Computed values

Within SCAN, Pb_Sb (site 2 of 2) in a sheet of ordered Sb₂S₁.₅Te₁.₅ (1 out of 8) (remark: doubtful: it includes the strain energy of another functional's geometry) is found to have a substitution energy of -0.18 eV.

Y_Ba in cubic BaF₂ (1 out of 8) was studied in PBEsol, where its substitution energy equals 1.36 eV.

Se_Br in ordered CsCl₀.₅Br₀.₅ (space group R-3m) (1 out of 7) was studied in MACE-MPA-0 (machine-learned potential), where its substitution energy equals 2.26 eV.

Ge_Si (10-fold site) in PdRuSi₄ (space group R-3m) (1 out of 16) was studied in PET-MAD-S 1.6 (machine-learned potential), where its substitution energy equals 0.45 eV.

Pt_Cu (next to 2 Al, 4 Co and 8 Cu) in AlCoCu₂ (space group P4mm) (1 out of 16) was studied in PET-OMat-S (machine-learned potential), where its substitution energy equals -0.46 eV.

Within PBEsol, Zn_Al in AlGaInP₃ (space group P3m1) (1 out of 4) is found to have a substitution energy of 1.23 eV.

Within PBEsol, N_O (next to 2 Zr) in ordered Hf₀.₅Zr₀.₅O₂ (space group P-4m2) (1 out of 16) (remark: doubtful: it includes the strain energy of another functional's geometry) is found to have a substitution energy of 5.52 eV.

Within PBE, Ga_Sn in O₆SnSr₂Ti (space group I4/m) (1 out of 4) is found to have a substitution energy of 1.20 eV.

Within r2SCAN, P_Sn (site 2 of 6) in C₅GeSn₆ (space group P3m1) (1 out of 18) is found to have a substitution energy of -1.09 eV.

Within LDA, Cl_Se in 1T-PtSe₂ (space group P-3m1) (1 out of 18) (remark: doubtful: it includes the strain energy of another functional's geometry) is found to have a substitution energy of 0.23 eV.

Within PET-OMAD-S (machine-learned potential), Sn_Al (site 2 of 5) in Al₅GaSb₆ (space group Pm) (1 out of 10) is found to have a substitution energy of 0.42 eV.

Within LDA, Ge_Sn (next to 7 La and 2 Sn) in La₃Sn₄ (space group P2₁/m) (1 out of 16) (remark: doubtful: it includes the strain energy of another functional's geometry) is found to have a substitution energy of 0.01 eV.

Zn substituting for Ga (4-fold site) in inverse spinel MgGa2O4 (space group Imma) (1 in 16) was studied in MACE-MPA-0 (machine-learned potential), where its substitution energy equals 1.75 eV.

Within PBEsol, Hf_Zr in CSeZr₂ (space group R-3m) (1 out of 14) is found to have a substitution energy of 0.18 eV.

Zn_Li (site 4 of 6) in Li₁₁Mg (space group P-6m2) (1 out of 44) was studied in PBEsol, where its substitution energy equals -0.11 eV.

Ga_Si (site 2 of 2) in 4H-CSi (1 out of 16) was studied in r2SCAN+D3(BJ) (remark: doubtful: it includes the strain energy of another functional's geometry), where its substitution energy equals 2.73 eV.

Within SevenNet-l3i5 (machine-learned potential), Pb_Sb in layered perovskite Br₉Cs₃Sb₂ (1 out of 4) is found to have a substitution energy of -0.23 eV.

Within PBEsol, a vanadium-for-titanium substitution in rutile O₂Ti (1 out of 8) (remark: doubtful) is found to have a substitution energy of 2.37 eV.

Nb_Ta in Al₅TaTi₂ (space group P4/mmm) (1 out of 4) was studied in PBEsol, where its substitution energy equals -0.23 eV.

Sn_Al in AlLiS₂ (space group R3m) (1 out of 7) was studied in PBEsol, where its substitution energy equals 2.14 eV.

Within PBEsol, Cl_O in a sheet of IOY (1 out of 8) is found to have a substitution energy of 5.99 eV.

C_P in ClK₄P (space group R-3m) (1 out of 4) was studied in PBEsol, where its substitution energy equals 5.57 eV.

Within MS2, N_O (next to 4 Sn) in ordered Sn₀.₅Ge₀.₅O (space group P4/nmm) (1 out of 16) (remark: doubtful: it includes the strain energy of another functional's geometry) is found to have a substitution energy of 3.93 eV.

Within r2SCAN, Bi substituting for Mo in LiMoC2 (space group R-3m) (1 in 7) (remark: doubtful) is found to have a substitution energy of 6.85 eV.